## orthorhombic VCsO3 [Pbcm], (010) surface plane, 12.1 Å slab
DFT-LDA results
ionization potential: 6.0 eV

## tetragonal Zn3SSe2 [I-4m2], (100) surface plane, 7.8 Å slab
r²SCAN results
ionization potential: 6.0 eV

## RhAsTe, (001) film, about 12 Å thick, with P for the outermost As
r²SCAN results
ionization potential: 4.9 eV

## Na3Ba3As2Bi, thin film exposing the (10-10) face, ~7 Å thick, indexed on the ordered crystal's axes, outermost Ba replaced by Sr
optB88-vdW results
ionization potential: 2.8 eV